Q: What does transition-state theory on HSE06-D3(BJ)//r²SCAN+rVV10 with a ωB97M-V cluster correction give for the etch step (*O)3SiCl + HF(g) + H2O(g) → (*O)3SiF + HCl(g) + H2O(g) (HF replacing Cl, with H2O as the proton's relay) on α-cristobalite SiO2(101) at a single-silanol coverage of 4.9 groups/nm² (A_cell = 1.63 nm²) (remark: r2SCAN+rVV10 missed its lab check on barriers)?
A: The log10 of the rate constant of crossing the barrier in s⁻¹ (from the adsorbed state, 25 °C) is -7.4, the log10 of the rate constant of crossing the barrier in s⁻¹ (from the adsorbed state, 250 °C) is 1.0 and the log10 of the rate constant of crossing the barrier in s⁻¹ (from the adsorbed state, 600 °C) is 5.4.